DFT results

- full-Heusler TiAlRu2: PET-MAD-S 1.6 (machine-learned potential) (remark: without LO-TO splitting) top zone-centre optical mode 315 1/cm
- Sr2ZrRuO6 (No. 87): LDA magnetic moment per atom 0.20 Bohr magnetons per atom
- W2MoSi6 (C222), +1% uniaxial strain along [001]: CHGNet 0.3.0 (machine-learned potential) total energy per atom referenced to zero strain 0.384 meV/atom, uniaxial normal stress (compression negative) 0.945 GPa
- Mg2Zn2SeTe3 (No. 42): MACE-MPA-0 (machine-learned potential) volume 30.3 Å3/atom
- Cs4NaLiSb2Cl12 (No. 139), -3% [001] uniaxial strain: HSE06@PBE calculated minimum direct band gap 1.841 eV
- β-hafnium molybdate (No. 15), -1% (001) biaxial strain: SevenNet-0 (machine-learned potential) total energy per atom referenced to zero strain 1.435 meV/atom, mean biaxial stress (tension positive) -1.742 GPa
- SnGeSi4N8 (No. 6), -1.2% [100] uniaxial strain: GGA-PBE volume 11.8 Å3/atom
- CdTe (I-4m2), on the lattice of HgTe: GGA-PBE mean Fermi velocity ⟨vF⟩ 11.66 10⁵ m/s
- bcc Fe (Im-3m), -3.6% uniaxial strain along [001], other dimensions held: GGA-PBEsol magnetic moment per atom 2.05 Bohr magnetons per atom [experiment: unstrained Fe (Im-3m): saturation moment per atom 2.216 μB (extrapolated to 0 K)]
- Ca6CAs2Te (No. 123): MACE-MPA-0 (machine-learned potential) (remark: without LO-TO splitting) top zone-centre optical mode 310 1/cm
- ZrTa2C3 (No. 164), +1.2% (0001) biaxial strain: r²SCAN volume 11.9 Å3/atom
- Zr2AgCuSi4 (No. 115), +0.5% [110] uniaxial strain: GGA-PBEsol average transverse strain -0.123 %
- NiAgCu2 (No. 119): r²SCAN calculated energy band gap 0.00 eV
- In2PAs (No. 115), +2% strain along the [001] axis, no transverse cell relaxation: HSE calculated energy band gap 0.56 eV
- Ge2SiP3, 2D sheet: PBE+D3(BJ) CBM depth below vacuum 3.96 eV
- Co2Al5 (No. 194), +3% (0001) biaxial strain: r²SCAN (0001) out-of-plane strain -1.363 %